First-principles data

Compound; Space group; System; Functional; Remark; Highest optical phonon frequency at Γ [cm-1]
ordered Ga0.5Al1.5NP; P3m1; +3% (0001) biaxial strain; vdW-DF2; without LO-TO splitting; 648
ordered CuLuS0.5Te1.5; C2; lattice fixed to that of Cu2In2STe3; DFT (PBEsol); without LO-TO splitting; 324
magnesium zirconium nitride (Mg2ZrN2); P-3m1; uniaxial [0001] strain of -2%; DFT (PBEsol); without LO-TO splitting; 484
MgPb2SSe2; P-3m1; -; DFT (PBEsol); without LO-TO splitting; 254
BiSb3S4Te2; Cm; uniaxial strain ∥ [010]: +2%, transverse dimensions constant; rVV10; without LO-TO splitting; 234
BeZnGe2N4; I-4; pressure: 1.5 GPa; r2SCAN meta-GGA; without LO-TO splitting; 771
PrIrPt intermetallic; Imma; uniaxial [100] strain of -1%; DFT (PBEsol); without LO-TO splitting; 234
Sb2S2Se; R-3m; -2.25% (0001) biaxial strain, out-of-plane dimension fixed; rVV10; without LO-TO splitting; 275
AlSbSiS; P3m1; -; MACE-MPA-0+D3(BJ) (machine-learned potential); without LO-TO splitting; 409
AgCu2Pt intermetallic; I-4m2; -; EAM (force field); without LO-TO splitting; 225
Ti6Nb4CoPd intermetallic; I4/mmm; -; DFT (PBEsol); without LO-TO splitting; 272
CaInSiH; P3m1; -; PET-MAD-S 1.6 (machine-learned potential); without LO-TO splitting; 1161
ordered Cu2ZnSnSe3.5S0.5; P1; pressure: 4.5 GPa; r2SCAN meta-GGA; without LO-TO splitting; 336
NbVFe intermetallic; Imma; +1.2% (010) biaxial strain; DFT (PBEsol); without LO-TO splitting; 374
niobium aluminum carbide (Nb2AlC); R3m; -; r2SCAN meta-GGA; without LO-TO splitting; 632
Y3AlSb4; R3m; -; r2SCAN meta-GGA; without LO-TO splitting; 298
ZrCuGe; P4/nmm; -; SevenNet-l3i5 (machine-learned potential); without LO-TO splitting; 214
Cu2ZnSnS3Se; P1; +1% uniaxial strain along [010]; DFT (PBEsol); without LO-TO splitting; 327
SrHgC2O6; R-3; -; DFT (PBEsol); without LO-TO splitting; 1371
TeP2O6F2; P-3; -; rVV10; without LO-TO splitting; 1000
Ag2CdVTe4; I-42m; -; PET-OMat-S (machine-learned potential); without LO-TO splitting; 267
CuGaC4N4; P-43m; +0.75% uniaxial strain along [111]; DFT (PBEsol); without LO-TO splitting; 2237
LaNaOTe; P4/nmm; on the lattice of LaNaOSe; SevenNet-l3i5 (machine-learned potential); without LO-TO splitting; 462
ordered Sc2Hf0.5Ti0.5In3; I4/mmm; +0.75% (001) biaxial strain; r2SCAN meta-GGA; without LO-TO splitting; 243
sodium silver antimonide (Na3Ag3Sb2); R-3m; uniaxial [0001] strain of -1%; MACE-MPA-0 (machine-learned potential); without LO-TO splitting; 197
V4NiPd intermetallic; Cmmm; -1.5% (001) biaxial strain; HSE06 hybrid DFT; without LO-TO splitting; 333
caesium lead bromide; R-3c; -1.5% (0001) biaxial strain; r2SCAN meta-GGA; without LO-TO splitting; 162
Mg2Hg3Zn3Se8; P3m1; -; DFT (PBEsol); without LO-TO splitting; 309
Cd2Zn4S3Se3; P3m1; +0.5% (10-10) biaxial strain; HSE06 hybrid DFT; without LO-TO splitting; 321
mercury bromide (HgBr3); C2; -; HSE12; "doubtful: it relaxed to a cell whose proportions differ from the given one's by over 8%; without LO-TO splitting"; 182
ordered Ba2PCl0.5Br0.5; P2/m; -; GAM; without LO-TO splitting; 230
ordered Cd0.2Zn0.8Se; R3m; -0.75% (0001) biaxial strain; HSE06 hybrid DFT; without LO-TO splitting; 242